DFT results

crystal; symmetry; case; method; remark; result
(20-21) twin boundary of MoP with the WC structure; -; -; r²SCAN; not checked against measurements; "grain boundary energy 1.602 J/m²; excess volume per area 0.04 Å"
monoclinic ZrO2; -; substitutional N on the O site (N_O), charge +2, spin 1/2, on the O site with 3 Zr at a mean 2.09 Å, about C1 symmetry, nucleus: O with 4 Zr at 2.14 to 2.29 Å, 2.62 Å from the atom with the most spin; DD-PBE0 on HSE06 geometries; -; "isotropic ¹⁷O hyperfine coupling a -3.07 MHz; axial ¹⁷O hyperfine coupling b (A∥ = a + 2b) -2.10 MHz; quadrupole coupling eQVzz/h of ¹⁷O -0.88 MHz; net spin on the atom (in its Voronoi cell) 0.011 electrons"
NiAs-type NbS; -; r2SCAN-optimized geometry; PBEsol + Boltzmann transport with a constant mean free path; "the same calculation in r2SCAN missed its lab check; the lattice has imaginary phonons at 295 K in one or more functionals"; "ordinary weak-field Hall coefficient at 295 K (negative if electron-like) (field along a) -1.69 ×10⁻¹⁰ m³/C; ordinary weak-field Hall coefficient at 295 K (negative if electron-like) (field along c) -0.368 ×10⁻¹⁰ m³/C; ordinary weak-field Hall coefficient at 295 K (negative if electron-like) (averaged over directions) -1.25 ×10⁻¹⁰ m³/C"
dissociative electron capture by gaseous SO2(OH) to give SO(OH)⁻ and atomic oxygen; -; -; ωB97M-V//ωB97X-D3(BJ); not checked against measurements; thermochemical threshold energy at 0 K 2.70 eV
a bilayer of α-In2Se3-type In2S3 (fourfold side down) on α-In2Se3-type In2S3 (fourfold side up) midway between AcBbA BcCaB and AcBbA CaAbC stacking; -; sites lettered from the bottom, anions in capitals, in an applied vertical field D/ε0, positive upward, atoms held fixed; rev-vdW-DF2; not checked against measurements; energy relative to AcBbA BcCaB stacking at 2 V/nm 20.21 meV per unit cell
clean silicon (001) surface with a 2×1 reconstruction; -; "reaction SiCl2(g) → SiCl2* (addition to dangling bonds; the Si atom bridges the two sites) at the two atoms of one dimer (bare Si and bare Si), surface cell area 2.36 nm²"; rev-vdW-DF2//r²SCAN+rVV10; not checked against measurements; reaction energy (from the separated reactants to the product) -2.22 eV
gas-phase reaction WOF4 → WF4 + O; -; -; a collision-limit estimate on ωB97M-V//PBE0-D3(BJ); not checked against measurements; "log10 of an upper bound on the high-pressure rate constant in s⁻¹ (200 °C) -55.6; log10 of an upper bound on the high-pressure rate constant in s⁻¹ (300 °C) -42.8; log10 of an upper bound on the high-pressure rate constant in s⁻¹ (400 °C) -33.8"
Si-doped GaAs (F-43m, 6.9×10²⁰ cm⁻³, 3.12% of Ga sites substituted); -; periodically repeated neutral dopants, lattice constants fixed at the undoped r2SCAN values, no SOC; TASK on r²SCAN geometries; "the same calculation in HSE06 missed its lab check; the sampled k-points may miss some valleys"; "rise of the absorption edge (undoped host with as many electrons in jellium) 0.710 eV; optical effective mass (undoped host with as many electrons in jellium) 0.208 m_e; unscreened plasma energy (undoped host with as many electrons in jellium) 2.13 eV"
gaseous CrOCl; -; name: chlorooxochromium; r²SCAN-D4//ωB97X-D3(BJ); "not checked against measurements; a ground state's spin is unsure"; adiabatic ionization energy 9.16 eV
dissociative electron attachment to gas-phase Ge(OH)4 forming OH⁻ and Ge(OH)3; -; -; ωB97M-V//ωB97X-D3(BJ); not checked against measurements; thermochemical threshold energy at 0 K 2.71 eV
perovskite modification of SrTiO3; -; pseudomorphic (110) film on BaSnO3, Cc symmetry; GGA-PBEsol; not checked against measurements; "strain energy relative to the stress-free cell 304.3 meV per formula unit; mean in-plane stress (positive if tensile) 11.8 GPa; imposed biaxial strain (positive if tensile) 5.89 %"
wurtzite-structure AlN with 8.33% of its cation sites occupied by La; -; (0001) thin film, in-plane biaxial strain -1%, one Al44La4N48 quasirandom supercell, homogeneous ferroelectric switching along the path through the planar h-BN-like configuration; r²SCAN+rVV10; "this method missed its lab check; real films switch at far lower fields"; "intrinsic coercive field from the path's steepest slope (forward) 43.6 MV/cm; intrinsic coercive field from the path's steepest slope (backward) 42.2 MV/cm"
Ir; Fm-3m; 1/6[11-2](111) slip, ε⊥ = +3% (tension positive), energies as enthalpies at the resulting constant normal stress; RPBE on r²SCAN geometries; not checked against measurements; "unstable stacking fault energy (relaxed only along the normal) 482 mJ/m²; fault energy after the whole slip (relaxed only along the normal) 314 mJ/m²"
Br atom loss from gaseous CClBr2I to form CClBrI; -; -; ωB97M-V//ωB97X-D3(BJ); not checked against measurements; bond dissociation energy at 0 K 2.19 eV
clean Cu(100) surface; -; C atom (bonded to 3 H and C) of intact adsorbed EtOH, adsorbed at an areal density of 0.99/nm²; r²SCAN ΔSCF on r²SCAN+rVV10 geometries; not checked against measurements; initial-state part of the C 1s shift (relative to C bonded to 3 H and C in gaseous EtOH, after adding the adsorbate-free surface's work function) 1.09 eV
amorphous InGaZnO4 generated with a cooling rate of 3 K/ps; -; "Ga atom (bonded to 4 O; 3.44 Å from the defect) at interstitial H (charge +1; as a hydroxyl; nearest metals Ga at 2.3 Å, In at 2.5 Å, In at 2.8 Å, In at 3.1 Å and Zn at 3.2 Å)"; r²SCAN; "such values missed their lab check; a learned potential made the glass; the sign means little, as η is near 1"; "quadrupole coupling C_Q of ⁷¹Ga -21.9 MHz; field-gradient asymmetry η 0.94"